Computed values

r2SCAN+rVV10 gives Ag substituting for Pb (site 2 of 3) in Pb6CdTe7 (space group I4/mmm) (1 in 12) a substitution energy of 1.58 eV.
r2SCAN gives aluminum substituting for platinum in Sc-Rh-Pt-Pd compound Sc4RhPt2Pd (space group R-3m, rhombohedral) (1 in 8) a substitution energy of 1.74 eV.
PBEsol gives Sn substituting for Al in SrAlSi2 (space group P-3m1) (12.5% Sn) a density of states within about 0.4 eV of the Fermi level of 0.245 states/eV per atom.
r2SCAN predicts that the (110) face of Sc-Ni-In compound Sc2NiIn (space group P4/mmm, tetragonal) (6.7 Å film) has a work function of 3.85 eV.
r2SCAN+SOC predicts that the neutral arsenic vacancy (site 1 of 2) in Ga5NAs4 (space group Imm2, orthorhombic) (30-atom cell, from the pure elements) (remark: doubtful: it includes the strain energy of another functional's geometry) has a formation energy of 2.98 eV.
PBE0 gives a neutral Se-on-Hg antisite in HgSe (space group Pnma) (32-atom cell) a calculated widest gap near the Fermi level of 1.577 eV and a calculated gap between filled and empty levels of 1.577 eV. Experiment gives undoped HgSe (F-43m) a band gap of 0.0 eV (zero-gap material).
r2SCAN predicts that the (100) face of AuAsTe (space group C2/m, monoclinic) (17.7 Å film) has a work function of 4.73 eV.
HSE06 predicts that zirconium substituting for hafnium (9-fold site) in Hf2MoPtSi2 (hafnium molybdenum platinum silicide) (space group Pmn2_1, orthorhombic) (1 in 8) has a density of states within about 0.4 eV of the Fermi level of 0.373 states/eV per atom.
HSE03 gives the (110) face of Ta2S3 (tantalum sulfide) (space group P2_1/m, monoclinic) (8.6 Å film) a calculated band gap of 0.43 eV.
HSE06 predicts that the (100) face of Hf2WSi2 (hafnium tungsten silicide) (space group P4/mbm, tetragonal) (9.9 Å film) (remark: doubtful: it includes the strain energy of another functional's geometry) has a surface energy of 2.86 J/m².
r2SCAN+D4 predicts that Bi4Se3SCl4 (space group Pm, monoclinic) has a formation energy of -0.81 eV per atom.
LDA gives aluminum substituting for germanium (site 2 of 5) in Sn6Ge5Si (space group P3m1, trigonal) (1 in 15) (remark: doubtful: it includes the strain energy of another functional's geometry) a substitution energy of -0.34 eV.
r2SCAN+SOC gives the Y-Pt-Pd compound YPt2Pd (space group P4/mmm, tetragonal) a density of states within about 0.4 eV of the Fermi level of 0.664 states/eV per atom.
r2SCAN predicts that a neutral Cu-on-Co antisite (next to 6 Co, 4 Cu and 2 Ni) in Co4NiCu3 (space group R-3m) (32-atom cell, from the pure elements) has a formation energy of 0.17 eV.
r2SCAN predicts that the (11-20) surface of CaPtZn2 (space group R3m) (8.7 Å film) has a work function of 3.62 eV.
HLE16 predicts that an ultrathin sheet of Sn2SSe3 (space group Cm, monoclinic) (1 layer) has a calculated smallest direct gap of 1.507 eV.
BEEF-vdW gives the (010) surface of Sc6AsS5 (space group C2/m) (5.5 Å film) a calculated band gap of 0.00 eV.
AM05 gives TiCr3CuTe8 (titanium chromium copper telluride) (space group R3m, rhombohedral) a net magnetic moment of 0.61 μB per atom.
HSE06 predicts that boron substituting for germanium (site 4 of 6) in SnGe11 (tin germanide) (space group C2, monoclinic) (1 in 22) has a calculated widest gap near the Fermi level of 0.545 eV and a calculated gap between filled and empty levels of 0.000 eV.
r2SCAN gives yttrium substituting for calcium in Ca-Zn-In compound CaZnIn5 (space group P4/mmm, tetragonal) (1 in 4) a density of states within about 0.4 eV of the Fermi level of 0.371 states/eV per atom.
PET-OMat-S (machine-learned potential) predicts that the Co-Pt compound CoPt4 (space group R-3m, rhombohedral) has a volume of 14.8 Å³ per atom.
vdW-DF-C09 predicts that SrCaSCl2 (space group P2/m) has a mean electron effective mass of 0.68 electron masses.
PBEsol predicts that chlorine substituting for boron in TaAlB (tantalum aluminum boride) (space group C2/c, monoclinic) (1 in 10) has a substitution energy of 5.45 eV.
HSE06 gives BaSrSbI (space group R3m, rhombohedral) a formation energy of -1.58 eV per atom.
LDA predicts that an ultrathin sheet of MnGeS4 (space group C2/m, monoclinic) (1 layer) has a work function of 6.42 eV.
PBEsol gives the Pt-Ni-Au compound Pt4NiAu (space group P4/mmm, tetragonal) a density of states within about 0.4 eV of the Fermi level of 1.235 states/eV per atom, a spin polarisation near the Fermi level of -12.76 % and a largest spin moment on one atom of 0.694 μB.
MEAM (force field) predicts that the Mn-Fe compound MnFe4 (space group I4/mmm, tetragonal) has a bulk modulus of 163 GPa.
PBEsol predicts that antimony substituting for chromium (6-fold site) in Cr3GaC2 (chromium gallium carbide) (space group P6_3/mmc, hexagonal) (1 in 24) (remark: doubtful) has a lattice constant a of 2.878 Å, a lattice constant c of 17.13 Å, a mean distance from the doped site to its 6 nearest neighbours of 2.150 Å and a change in volume per atom of 2.094 %.
HSE12s predicts that the (11-20) face of Co-Pd compound CoPd (space group P-6m2, hexagonal) (6.6 Å film) (remark: doubtful: the cells may be in different spin or electronic states, so their differences needn't come from the stated change) has a density of states within about 0.2 eV of the Fermi level of 0.212 states/eV per atom and a spin polarisation near the Fermi level of 30.47 %.
SOGGA predicts that cadmium substituting for gallium (site 6 of 6) in Ga3PAsSb (space group Pm, monoclinic) (1 in 12) has a substitution energy of 0.81 eV.
r2SCAN predicts that the (001) surface of Ni8Ga2Sb (space group C2/m) (16.4 Å film) has a work function of 4.55 eV.
PBEsol gives a (010)-oriented slab of argentic fluoride (about 11 Å thick, with I for the outermost F) a mean distance to the nearest neighbour of 2.230 Å, a height between the outermost atoms of 12.36 Å and a distance from a replaced site to the nearest atom of the rest of the film of 2.620 Å.